| Formula | Space group | Case | Functional | Result |
|---|---|---|---|---|
| Ca4Pt | Pm-3m | - | DFT (PBEsol) | lowest optical phonon at the zone centre (negative if imaginary) 55.31 cm⁻¹ |
| NbCo2Cu | Fm-3m | -1.5% (001) biaxial strain | PET-OMAD-S (machine-learned potential) | lowest optical phonon at the zone centre (negative if imaginary) 190.0 cm⁻¹ |
| K2CdSiS4 | C2 | - | PET-OMAD-S+D3(BJ) (machine-learned potential) | lowest optical phonon at the zone centre (negative if imaginary) 44.00 cm⁻¹ |
| VW2N3 | R32 | - | DFT (PBEsol) | lowest optical phonon at the zone centre (negative if imaginary) 195.1 cm⁻¹; resistivity from phonons at 300 K (in the basal plane) 15.55 μΩ cm; resistivity from phonons at 300 K (along c) 12.12 μΩ cm; electron-phonon coupling constant λ 0.606; electrons' mean free path at 300 K 4.965 nm |
| KGeO6I | P312 | +2.4% strain along the [1-100] axis, no transverse cell relaxation | DFT (r2SCAN) | lowest optical phonon at the zone centre (negative if imaginary) 101.6 cm⁻¹; mean electronic relative permittivity 2.921; long-wavelength refractive index (mean over directions) 1.709 |
| La3Ga2 | I4/mmm | -1.5% (001) biaxial strain | DFT (r2SCAN) | lowest optical phonon at the zone centre (negative if imaginary) 39.54 cm⁻¹ |
| TiPt4Al | Cmmm | +1% (001) biaxial strain | hybrid DFT (HSE06) | lowest optical phonon at the zone centre (negative if imaginary) 59.01 cm⁻¹ |
| MgHfAu4Zn2 | P4/mmm | - | DFT (PBEsol) | lowest optical phonon at the zone centre (negative if imaginary) 28.53 cm⁻¹ |
| YScZn6 | P4/mmm | - | DFT (PBEsol) | lowest optical phonon at the zone centre (negative if imaginary) 51.62 cm⁻¹; resistivity from phonons at 300 K (in the basal plane) 16.26 μΩ cm; resistivity from phonons at 300 K (along c) 17.10 μΩ cm; electron-phonon coupling constant λ 0.391; electrons' mean free path at 300 K 8.172 nm |
| V3Mo2 | R-3m | uniaxial strain ∥ [0001]: -0.75% | PET-OMat-S (machine-learned potential) | lowest optical phonon at the zone centre (negative if imaginary) 196.7 cm⁻¹ |
| Pd4GeSi | P4/mmm | - | DFT (PBEsol) | lowest optical phonon at the zone centre (negative if imaginary) 102.3 cm⁻¹ |
| HfPd | P4/nmm | - | PET-OMat-S (machine-learned potential) | lowest optical phonon at the zone centre (negative if imaginary) 98.40 cm⁻¹ |